According to r2SCAN on HSE06 geometries, Mg on B's site next to interstitial H in h-BN (space group P63/mmc) (at the measured lattice, charge +1, spin 1/2, about C1 symmetry, nucleus: B with 3 N at 1.44 Å, 1.44 Å from the atom with the most spin) (remark: in a test radical the isotropic part was over 25% off the all-electron value) has an isotropic ¹¹B hyperfine coupling constant of -19.6 MHz and an axial part b of the boron-11 hyperfine tensor (where A∥ = a + 2b) of 2.88 MHz.